Simulation summary

CoHfGe2Si2 [R3m] | r²SCAN | density: 7.569 g/cm³ | mean distance to the nearest neighbour: 2.383 Å | lattice constant a: 3.726 Å | lattice constant c: 24.02 Å | mean distance from the Hf site to its 8 nearest neighbours: 2.804 Å
GaHg2AgTe4 [I-42m], (001) biaxial strain, ε = -2.4% | HSE | theoretical band gap: 0.53 eV
Y2BaS2Se2 [Cccm], in the BaIn2S2Se2 lattice | r²SCAN0 | theoretical smallest direct gap: 3.767 eV
Cs2AgAuTiS4 [C222] | HISS+SOC | theoretical band gap: 2.38 eV